Hf₃Rh₂Pd₅Ag₁₀ (No. 123)
functional: r²SCAN
r2SCAN electron-phonon resistivity at 300 K in the lowest-resistivity direction: 15.38 μΩ·cm
resistivity ratio of the least conductive to the most conductive direction at the r2SCAN level: 5.43
Ziman resistivity ρ_e-ph at T = 77 K (r²SCAN): 3.94 μΩ·cm
phonon-limited (1/ρ)(dρ/dT) at T = 300 K from r2SCAN: 0.350 % per K
Drude relaxation time at 300 K (r2SCAN): 19.5 fs
ħω_p (r²SCAN): 3.44 eV

Ni3CuZn4 (I4/mmm)
functional: r²SCAN
r2SCAN electron-phonon resistivity at 300 K in the lowest-resistivity direction: 3.29 μΩ·cm
resistivity ratio of the least conductive to the most conductive direction at the r2SCAN level: 2.14
Ziman resistivity ρ_e-ph at T = 77 K (r²SCAN): 0.77 μΩ·cm
phonon-limited (1/ρ)(dρ/dT) at T = 300 K from r2SCAN: 0.363 % per K
electron momentum relaxation time at 300 K (Drude model): 24.7 fs
ħω_p (r²SCAN): 6.23 eV

LuNi₂Cu₂Al (No. 65)
functional: r²SCAN
r2SCAN electron-phonon resistivity at 300 K in the lowest-resistivity direction: 7.52 μΩ·cm
resistivity ratio of the least conductive to the most conductive direction at the r2SCAN level: 1.76
Ziman resistivity ρ_e-ph at T = 77 K (r²SCAN): 1.60 μΩ·cm
phonon-limited (1/ρ)(dρ/dT) at T = 300 K from r2SCAN: 0.365 % per K
Drude relaxation time at 300 K (r2SCAN): 16.4 fs
ħω_p (r²SCAN): 5.40 eV

Be₈BC₃ (No. 221)
functional: r²SCAN
r2SCAN electron-phonon resistivity at 300 K in the lowest-resistivity direction: 9.61 μΩ·cm
resistivity ratio of the least conductive to the most conductive direction at the r2SCAN level: 1.00
Ziman resistivity ρ_e-ph at T = 77 K (r²SCAN): 0.08 μΩ·cm
temperature coefficient of resistivity (TCR) due to electron-phonon scattering at 300 K: 0.685 % per K
Drude relaxation time at 300 K (r2SCAN): 20.3 fs
ħω_p (r²SCAN): 5.01 eV

CaCuZnAl₃ (No. 187)
functional: r²SCAN
r2SCAN electron-phonon resistivity at 300 K in the lowest-resistivity direction: 10.11 μΩ·cm
resistivity ratio of the least conductive to the most conductive direction at the r2SCAN level: 1.25
Ziman resistivity ρ_e-ph at T = 77 K (r²SCAN): 1.71 μΩ·cm
phonon-limited (1/ρ)(dρ/dT) at T = 300 K from r2SCAN: 0.375 % per K
electron momentum relaxation time at 300 K (Drude model): 15.2 fs
ħω_p (r²SCAN): 5.25 eV

Sc₃Hf₄N₈ (No. 12)
functional: r²SCAN
r2SCAN electron-phonon resistivity at 300 K in the lowest-resistivity direction: 21.00 μΩ·cm

Tb₂ReC₂ (No. 62)
functional: r²SCAN
r2SCAN electron-phonon resistivity at 300 K in the lowest-resistivity direction: 40.88 μΩ·cm

Ti₄N₃ (No. 65)
functional: r²SCAN
r2SCAN electron-phonon resistivity at 300 K in the lowest-resistivity direction: 26.62 μΩ·cm
resistivity ratio of the least conductive to the most conductive direction at the r2SCAN level: 1.32
Ziman resistivity ρ_e-ph at T = 77 K (r²SCAN): 1.75 μΩ·cm
phonon-limited (1/ρ)(dρ/dT) at T = 300 K from r2SCAN: 0.463 % per K
Drude relaxation time at 300 K (r2SCAN): 9.9 fs
ħω_p (r²SCAN): 4.07 eV

V₂CH (No. 164)
functional: r²SCAN
r2SCAN electron-phonon resistivity at 300 K in the lowest-resistivity direction: 9.96 μΩ·cm
resistivity ratio of the least conductive to the most conductive direction at the r2SCAN level: 1.35
Ziman resistivity ρ_e-ph at T = 77 K (r²SCAN): 0.60 μΩ·cm
phonon-limited (1/ρ)(dρ/dT) at T = 300 K from r2SCAN: 0.485 % per K
Drude relaxation time at 300 K (r2SCAN): 16.2 fs
ħω_p (r²SCAN): 5.01 eV

Sn2Sb (P-3m1)
functional: r²SCAN
r2SCAN electron-phonon resistivity at 300 K in the lowest-resistivity direction: 12.72 μΩ·cm
resistivity ratio of the least conductive to the most conductive direction at the r2SCAN level: 1.20
Ziman resistivity ρ_e-ph at T = 77 K (r²SCAN): 3.03 μΩ·cm
phonon-limited (1/ρ)(dρ/dT) at T = 300 K from r2SCAN: 0.343 % per K
Drude relaxation time at 300 K (r2SCAN): 4.5 fs
ħω_p (r²SCAN): 8.75 eV

ZrBeBC (No. 164)
functional: r²SCAN
r2SCAN electron-phonon resistivity at 300 K in the lowest-resistivity direction: 30.82 μΩ·cm
resistivity ratio of the least conductive to the most conductive direction at the r2SCAN level: 1.00
Ziman resistivity ρ_e-ph at T = 77 K (r²SCAN): 1.77 μΩ·cm
temperature coefficient of resistivity (TCR) due to electron-phonon scattering at 300 K: 0.515 % per K
Drude relaxation time at 300 K (r2SCAN): 10.5 fs
ħω_p (r²SCAN): 3.89 eV

LiNi2P2 (I4/mmm)
functional: r²SCAN
r2SCAN electron-phonon resistivity at 300 K in the lowest-resistivity direction: 18.59 μΩ·cm
resistivity ratio of the least conductive to the most conductive direction at the r2SCAN level: 1.20
Ziman resistivity ρ_e-ph at T = 77 K (r²SCAN): 2.74 μΩ·cm
temperature coefficient of resistivity (TCR) due to electron-phonon scattering at 300 K: 0.385 % per K
Drude relaxation time at 300 K (r2SCAN): 11.4 fs
ħω_p (r²SCAN): 4.52 eV